[PBEsol ΔSCF on r²SCAN+rVV10 geometries] H_fcc/Ru(0001) at θ_H = 1, C atom (bonded to 2 F, and to 2 Ru of the surface) of intact adsorbed CF2, adsorbed at an areal density of 0.99/nm² (remark: not checked against measurements; at best metastable, as a reacted form is lower; a bond of the surface opens): XPS chemical shift of C 1s vs. C bonded to 2 F in CF₂(g) (adsorbate-free surface work function added) = -5.84 eV
[r²SCAN ΔSCF on r²SCAN+rVV10 geometries] OH-terminated m-HfO₂(1̄11) (terminal OH: 2.3 nm⁻², bridging OH: 2.3 nm⁻²), C atom (bonded to N and 3 C) of intact adsorbed tBuNH2, adsorbed at an areal density of 0.76/nm² (remark: not checked against measurements): core-level C 1s binding-energy shift (relative to C bonded to N and 3 C in gaseous tBuNH2) = -0.21 eV, initial-state part of the C 1s shift (relative to C bonded to N and 3 C in gaseous tBuNH2) = 0.93 eV, final-state (screening) part of the C 1s shift (relative to C bonded to N and 3 C in gaseous tBuNH2) = -1.14 eV
[r²SCAN ΔSCF on r²SCAN+rVV10 geometries] bare Pt(111) surface, C atom (in C12H9Co2O6; bonded to 2 C, and to 2 Pt of the surface) of reacted dicobalt hexacarbonyl tert-butylacetylene (split into C12H9Co2O6 (on Pt) and H (on Pt)), adsorbed at an areal density of 0.94/nm² (remark: not checked against measurements; other products may be lower): core-level C 1s binding-energy shift (relative to C bonded to 2 C and 2 Co in gaseous CCTBA, after adding the adsorbate-free surface's work function) = -0.65 eV, initial-state part of the C 1s shift (relative to C bonded to 2 C and 2 Co in gaseous CCTBA, after adding the adsorbate-free surface's work function) = 1.72 eV, final-state (screening) part of the C 1s shift (relative to C bonded to 2 C and 2 Co in gaseous CCTBA, after adding the adsorbate-free surface's work function) = -2.37 eV
[PBEsol ΔSCF on r²SCAN+rVV10 geometries] β-Si₃N₄(0001) slab terminated by 6.0 OH and 6.0 NH per square nanometer of surface, C atom (in C12H33N4Zr; bonded to 3 H and C; C-C 1.53 Å; one of 3 alike) of reacted Zr(NEtMe)4 (turned into C12H33N4Zr (with H from the slab, on O)), adsorbed at an areal density of 0.67/nm² (remark: not checked against measurements; the surface is metastable, as it has a lower form; other products may be lower): ΔBE(C 1s) relative to the C bonded to 3 H and C in gaseous tetrakis(ethylmethylamino)zirconium = -0.06 eV
[HSE06 ΔSCF on r²SCAN+rVV10 geometries] pristine wurtzite ZnO(101̄0), C atom (in CH3; bonded to 3 H, and to Zn of the surface) of the adsorbed product of the step AlMe2(OiPr) → AlMe(OiPr)* + Me*, adsorbed at an areal density of 0.75/nm² (remark: not checked against measurements; the product may have lower forms): chemical shift of the carbon 1s binding energy relative to carbon bound to 3 H and Al in dimethylaluminium isopropoxide vapour = -1.82 eV
[RPBE ΔSCF on r²SCAN+rVV10 geometries] bare W(110) surface, C atom (bonded to 2 H and 2 C; C-C 1.51 to 1.52 Å) of intact adsorbed BuSH, adsorbed at an areal density of 0.88/nm² (remark: not checked against measurements; at best metastable, as a reacted form is lower): core-level C 1s binding-energy shift (relative to C bonded to 2 H and 2 C in gaseous BuSH, 1.52 and 1.53 Å from its heavy neighbours, after adding the adsorbate-free surface's work function) = -0.98 eV
[r²SCAN ΔSCF on r²SCAN+rVV10 geometries] α-cristobalite SiO2(101) with 2.4 OSiMe3 and 2.4 OH per nm², C atom (in a molecule with no bond to the surface; bonded to 3 C) of intact adsorbed benzaldehyde, coverage 0.61 per nm² (remark: not checked against measurements; one of several forms of this termination; at best metastable, as a reacted form is lower): core-level C 1s binding-energy shift (relative to C bonded to 3 C in gaseous benzaldehyde) = -0.56 eV, initial-state part of the C 1s shift (relative to C bonded to 3 C in gaseous benzaldehyde) = 0.22 eV, final-state (screening) part of the C 1s shift (relative to C bonded to 3 C in gaseous benzaldehyde) = -0.78 eV
[RPBE ΔSCF on r²SCAN+rVV10 geometries] bare Ir(111) surface, C atom (in C11H10Co2O5; bonded to O and Co; one of 3 alike) of the adsorbed product of the step CCTBA → CO* + C11H10Co2O5* (CCTBA dissociates at its Co-C bond), adsorbed at an areal density of 0.98/nm² (remark: not checked against measurements; the product may have lower forms; a charge-transfer final state, so the main line may lie higher): core-level C 1s binding-energy shift (relative to C bonded to O and Co in gaseous CCTBA, a mean over 6 such atoms, after adding the adsorbate-free surface's work function) = -1.51 eV
[HSE06 ΔSCF on r²SCAN geometries] diamond (carbon), H–vacancy complex (Hᵢ–v_C), charge -3, atom: C with 1 H at 1.11 Å and 3 C at 1.51 Å, 1.1 Å from the defect (remark: such values missed their lab check; one k-point can split like atoms by about 0.3 eV; it made C-H's shift too negative): change in carbon 1s binding energy from its perfect-crystal value = -4.24 eV
[PBEsol ΔSCF on r²SCAN geometries] amorphous HfO₂ layer between (001)-oriented Ti₃AlC electrodes, C atom (bonded to 5 Ti at 2.04 to 2.10 Å; 2.1 Å from the defect's centre; 1.9 Å into the electrode from the electrode's outer plane) at a Ti vacancy (in the electrode's outer plane) in a stack (remark: atoms' shifts narrowly missed their lab check; one small model of the interface; the stack's own moments are left out): ΔBE (C 1s, same atom, with defect minus without) = -0.33 eV, initial-state contribution to the C 1s core-level shift relative to the same atom without the defect = -0.18 eV, final-state relaxation contribution to the C 1s BE shift vs. the same atom with no defect = -0.15 eV
[HSE06 ΔSCF on r²SCAN+rVV10 geometries] bare β-Ga2O3(010), C atom (in C2H5Zn; bonded to 2 H, C and Zn) of reacted ZnEt2 (split into C2H5Zn (on Ga and O) and C2H5 (on Ga)), coverage 0.73 per nm² (remark: not checked against measurements; the surface is metastable, as it has a lower form; other products may be lower): core-level C 1s binding-energy shift relative to C bonded to 2 H, C and Zn in gaseous ZnEt2 = 1.31 eV
[PBEsol ΔSCF on r²SCAN+rVV10 geometries] bare Pd(111) surface, C atom (in C5MoO5; bonded to O and Mo) of reacted Mo(CO)6 (split into C5MoO5 (on Pd) and CO (on Pd)), adsorbed at an areal density of 0.95/nm² (remark: not checked against measurements; other products may be lower; a charge-transfer final state, so the main line may lie higher): C 1s core-level shift (work function of the adsorbate-free surface added) with respect to C bound to O and Mo in gaseous molybdenum hexacarbonyl = -2.40 eV
[PBEsol ΔSCF on r²SCAN+rVV10 geometries] bare Co(0001) surface, C atom (bonded to H, C and S, and to Co of the surface; one of 2 alike) of intact adsorbed thiophene, adsorbed at an areal density of 1.19/nm² (remark: not checked against measurements; at best metastable, as a reacted form is lower): core-level C 1s binding-energy shift (relative to C bonded to H, C and S in gaseous thiophene, after adding the adsorbate-free surface's work function) = -1.09 eV
[HSE06 ΔSCF on r²SCAN+rVV10 geometries] bare (100)-oriented silicon surface with asymmetric dimers in a primitive (2×2) pattern, C atom (bonded to 3 H and C) of intact adsorbed EtNH2, adsorbed at an areal density of 0.85/nm² (remark: not checked against measurements): core-level C 1s binding-energy shift (relative to C bonded to 3 H and C in gaseous EtNH2) = 0.24 eV
[HSE06 ΔSCF on r²SCAN+rVV10 geometries] Si₀.₅Ge₀.₅(100)(2×1) surface with one chlorine atom bonded to each end of every dimer, C atom (bonded to H and 2 C; one of 3 alike) of intact adsorbed pyridine, adsorbed at an areal density of 0.82/nm² (remark: not checked against measurements; one random arrangement of the alloy; a bond of the surface opens; less sure, as electrons probably drifted into a level that the hole pulls down): core-level C 1s binding-energy shift relative to C bonded to H and 2 C in gaseous pyridine, a mean over 3 such atoms = 0.58 eV
[PBEsol ΔSCF on r²SCAN+rVV10 geometries] fully NH-covered TiN(111), with NH on the N sites that continue the bulk lattice, C atom (in C4H12NSi; bonded to 2 H, N and C; one of 2 alike) of the adsorbed product of the step N-H* + SiH2(NEt2)2 → N-SiH2(NEt2)* + HNEt2, adsorbed at an areal density of 1.08/nm² (remark: not checked against measurements; an idealized termination; the product may have lower forms; the hole is probably overscreened in this small cell): core-level C 1s binding-energy shift (relative to C bonded to 2 H, N and C in gaseous SiH2(NEt2)2, after adding the adsorbate-free surface's work function) = -1.63 eV
[PBEsol ΔSCF on r²SCAN+rVV10 geometries] hydroxylated α-Al2O3(0001), with 15.3 bridging OH per nm², C atom (bonded to H and 2 C; one of 3 alike) of intact adsorbed In(acac)3, coverage 0.73 per nm² (remark: not checked against measurements): core-level C 1s binding-energy shift (relative to C bonded to H and 2 C in gaseous In(acac)3) = -0.79 eV
[PBEsol ΔSCF on r²SCAN+rVV10 geometries] AlN(10-10), with one NH2 on each top Al and one H on each top N, C atom (in C2H3O2, which has no bond to the surface; bonded to 2 O and C) of reacted acetic acid (split into C2H3O2 (with no bond to the surface) and H (on N)), coverage 1.08 per nm² (remark: not checked against measurements; other products may be lower): ΔEB(C 1s) relative to C coordinated by 2 O and one C in AcOH gas = -3.23 eV
[r²SCAN ΔSCF on r²SCAN+rVV10 geometries] amorphous InGaZnO₄ surface with OH at an areal density of 6.9 nm⁻², C atom (in C12H33N4Zr; bonded to 2 H, N and C; one of 4 alike) of reacted Zr(NEtMe)4 (turned into C12H33N4Zr (with H from the slab, on Ga and O)), adsorbed at an areal density of 0.43/nm² (remark: not checked against measurements; one small patch, and a learned potential made the glass; the surface is metastable, as it has a lower form; other products may be lower): ΔEB(C 1s) relative to gas-phase tetrakis(ethylmethylamino)zirconium (C bonded to 2 H, N and C) = -0.51 eV, initial-state part of the C 1s shift (relative to C bonded to 2 H, N and C in gaseous Zr(NEtMe)4) = 0.24 eV, final-state (screening) part of the C 1s shift (relative to C bonded to 2 H, N and C in gaseous Zr(NEtMe)4) = -0.75 eV
[PBEsol ΔSCF on r²SCAN+rVV10 geometries] p(2×1)-O/Mo(110) (0.5 ML, threefold hollow), C atom (in C2H6N; bonded to 3 H and N; C-N 1.47 Å) of reacted Ta(NMe2)5 (split into C8H24N4Ta (on Mo and O) and C2H6N (on Mo)), adsorbed at an areal density of 0.89/nm² (remark: not checked against measurements; other products may be lower): C 1s binding energy plus the adsorbate-free surface's work function, minus the 1s binding energy of C bonded to 3 H and N in gas-phase Ta(NMe2)5 = -0.31 eV
[PBEsol ΔSCF on r²SCAN geometries] 4H-carborundum, H–O complex (Hᵢ–O_C), 4H polytype, charge -1, on the C site with 4 Si at 1.89 Å, atom: C with 4 Si at 1.84 to 1.89 Å, 2.3 Å from the defect (remark: such values missed their lab check): ΔEB(C 1s) relative to the same site in the perfect lattice = -0.63 eV, C 1s core-level binding energy shift relative to the average over C sites in the perfect crystal = -0.66 eV
[HSE06 ΔSCF on r²SCAN+rVV10 geometries] clean anatase TiO₂(101) surface, C atom (bonded to 2 H, C and Al, and to Ti of the surface) of intact adsorbed AlEt3, adsorbed at an areal density of 0.86/nm² (remark: not checked against measurements; at best metastable, as a reacted form is lower): C 1s CLS (ref. C bonded to 2 H, C and Al in AlEt3 gas) = -0.57 eV
[RPBE ΔSCF on r²SCAN+rVV10 geometries] bare Ta(110), C atom (in CH3Al; bonded to 3 H and Al) of the adsorbed product of the step AlMe2* → AlMe* + Me* (earlier: AlMe3 monomer dissociates at its bond to Me), coverage 0.81 per nm² (remark: not checked against measurements; the product may have lower forms; a charge-transfer final state, so the main line may lie higher): C 1s CLS (reference: C bonded to 3 H and Al in TMAl gas, WF of the adsorbate-free surface added) = -1.25 eV
[PBEsol ΔSCF on r²SCAN+rVV10 geometries] clean CoSi₂(111) surface with Si–Co–Si trilayer termination, C atom (bonded to 3 H and N; one of 8 alike) of intact adsorbed Ti(NMe2)4, adsorbed at an areal density of 0.91/nm² (remark: not checked against measurements): core-level C 1s binding-energy shift (relative to C bonded to 3 H and N in gaseous Ti(NMe2)4, a mean over 8 such atoms, after adding the adsorbate-free surface's work function) = -0.22 eV